Calculated properties

| Crystal | Case | Theory | Remark | Work function [eV] |
|---|---|---|---|---|
| NbW2S5Se | two-dimensional crystal, +1.5% uniaxial strain along a shortest lattice vector | rev-vdW-DF2 | doubtful | 5.85 |